Calculations on 1L-MoS2 after adsorption of 8.6 O/nm² (cell area 1.40 nm²) with r²SCAN+rVV10 (remark: a rebuilt layer, which a real surface needn't reach; from a provisional projection) yield an arithmetic mean of the O-S ICOHP over added O atoms bonded to 1 S of -14.27 eV and a mean ICOBI per O–S bond, added O with 1 S neighbours of 1.32.